Calculated properties

Task: estimate the r2SCAN result for the Ti-Mo-Ga compound Ti$_3$MoGa (space group Cmcm, no. 63).
Answer: colour CIELAB (L*) 81, colour CIELAB (a*) 1, colour CIELAB (b*) 2 and colour CIELAB (C*) 2

Q: What does r2SCAN+rVV10 give for Br4 Ca2 Cl3 Cs3 (space group Immm, no. 71)?
A: The electron mass (along b) is 0.39 m_e, the electron mass (along a) is 0.40 m_e and the electron mass (along c) is 0.50 m_e.

Task: estimate the r2SCAN+rVV10 shifted to the HSE06 gap result for the cesium gallium antimonide Cs$_6$GaSb$_3$ (space group P2$_1$/m, no. 11).
Answer: refractive index at 589 nm (at 5° from c) 3.04, refractive index at 589 nm (along b) 2.94 and refractive index at 589 nm (nearly perpendicular to the bc plane) 3.68

Q: What does r2SCAN give for NaAu2 (space group Fd-3m)?
A: The mean Bader basin volume (Na) is 9.5 Å³ and the mean Bader basin volume (Au) is 25.4 Å³.